First-principles data

With r2SCAN shifted to the HSE06 gap, we obtain for Li8ThO6 [R-3] an E_onset (direct absorption, α = 1/μm) of 6.36 eV, a calculated energy difference ΔE (absorption onset minus band gap) of 0.32 eV, an E_onset (direct absorption, α = 10/μm) of 7.03 eV, an α_dir(589 nm) of 0.00 per μm and a maximum theoretical PV efficiency for a 0.5-micrometer-thick absorber (direct absorption only) of 0.0 %.
Calculations on KCaCrCl6 [P-31c] with r2SCAN+U+rVV10 shifted to the HSE06 gap yield an E_onset (direct absorption, α = 1/μm) of 4.34 eV, a calculated energy difference ΔE (absorption onset minus band gap) of 0.04 eV, an E_onset (direct absorption, α = 10/μm) of 5.06 eV, an α_dir(589 nm) of 0.00 per μm and a maximum theoretical PV efficiency for a 0.5-micrometer-thick absorber (direct absorption only) of 0.0 %.
With r2SCAN+rVV10 shifted to the HSE06 gap, we obtain for C14H20Co3N22O10 [P-1] an E_onset (direct absorption, α = 1/μm) of 4.14 eV, a calculated energy difference ΔE (absorption onset minus band gap) of 0.37 eV, an E_onset (direct absorption, α = 10/μm) of 5.06 eV, an α_dir(589 nm) of 0.00 per μm and a maximum theoretical PV efficiency for a 0.5-micrometer-thick absorber (direct absorption only) of 0.0 %.
With r2SCAN+rVV10 shifted to the HSE06 gap, we obtain for C12H12AgN3O3S [P-1] an E_onset (direct absorption, α = 1/μm) of 4.18 eV, a calculated energy difference ΔE (absorption onset minus band gap) of 0.03 eV, an E_onset (direct absorption, α = 10/μm) of 5.21 eV, an α_dir(589 nm) of 0.00 per μm and a maximum theoretical PV efficiency for a 0.5-micrometer-thick absorber (direct absorption only) of 0.0 %.
Calculations on C18H26N2O10P2 [P-1] with r2SCAN+rVV10 shifted to the HSE06 gap yield an E_onset (direct absorption, α = 1/μm) of 5.18 eV, a calculated energy difference ΔE (absorption onset minus band gap) of 0.52 eV, an E_onset (direct absorption, α = 10/μm) of 5.53 eV, an α_dir(589 nm) of 0.00 per μm and a maximum theoretical PV efficiency for a 0.5-micrometer-thick absorber (direct absorption only) of 0.0 %.
With r2SCAN shifted to the HSE06 gap, we obtain for Na3Sc(BO3)2 [P21/c] an E_onset (direct absorption, α = 1/μm) of 6.20 eV, a calculated energy difference ΔE (absorption onset minus band gap) of 0.64 eV, an E_onset (direct absorption, α = 10/μm) of 6.51 eV, an α_dir(589 nm) of 0.00 per μm and a maximum theoretical PV efficiency for a 0.5-micrometer-thick absorber (direct absorption only) of 0.0 %.
With r2SCAN+rVV10 shifted to the HSE06 gap, we obtain for C2H4N8O2Rb2 [P21/c] an E_onset (direct absorption, α = 1/μm) of 5.69 eV, a calculated energy difference ΔE (absorption onset minus band gap) of 0.36 eV, an E_onset (direct absorption, α = 10/μm) of 5.69 eV, an α_dir(589 nm) of 0.00 per μm and a maximum theoretical PV efficiency for a 0.5-micrometer-thick absorber (direct absorption only) of 0.0 %.
With r2SCAN+rVV10 shifted to the HSE06 gap, we obtain for Ga2HfCl4F2 [C2/m] an E_onset (direct absorption, α = 1/μm) of 4.44 eV, a calculated energy difference ΔE (absorption onset minus band gap) of 0.19 eV, an E_onset (direct absorption, α = 10/μm) of 4.49 eV, an α_dir(589 nm) of 0.00 per μm and a maximum theoretical PV efficiency for a 0.5-micrometer-thick absorber (direct absorption only) of 0.0 %.
Calculations on HfSn(BO3)2 [R-3] with r2SCAN shifted to the HSE06 gap yield an E_onset (direct absorption, α = 1/μm) of 4.92 eV, a calculated energy difference ΔE (absorption onset minus band gap) of 0.06 eV, an E_onset (direct absorption, α = 10/μm) of 4.96 eV, an α_dir(589 nm) of 0.00 per μm and a maximum theoretical PV efficiency for a 0.5-micrometer-thick absorber (direct absorption only) of 0.0 %.
Calculations on CaEu2I6 [P-31m] with r2SCAN+rVV10 shifted to the HSE06 gap yield an E_onset (direct absorption, α = 1/μm) of 3.37 eV, a calculated energy difference ΔE (absorption onset minus band gap) of 0.11 eV, an E_onset (direct absorption, α = 10/μm) of 3.72 eV, an α_dir(589 nm) of 0.00 per μm and a maximum theoretical PV efficiency for a 0.5-micrometer-thick absorber (direct absorption only) of 1.8 %.
Calculations on Ba2Ga2O5 [Imma] with r2SCAN shifted to the HSE06 gap yield an E_onset (direct absorption, α = 1/μm) of 3.04 eV, a calculated energy difference ΔE (absorption onset minus band gap) of 0.26 eV, an E_onset (direct absorption, α = 10/μm) of 4.39 eV, an α_dir(589 nm) of 0.00 per μm and a maximum theoretical PV efficiency for a 0.5-micrometer-thick absorber (direct absorption only) of 3.9 %.
Calculations on BaCaZnS3 [Cmcm] with r2SCAN shifted to the HSE06 gap yield an E_onset (direct absorption, α = 1/μm) of 3.76 eV, a calculated energy difference ΔE (absorption onset minus band gap) of 0.63 eV, an E_onset (direct absorption, α = 10/μm) of 4.69 eV, an α_dir(589 nm) of 0.00 per μm and a maximum theoretical PV efficiency for a 0.5-micrometer-thick absorber (direct absorption only) of 0.8 %.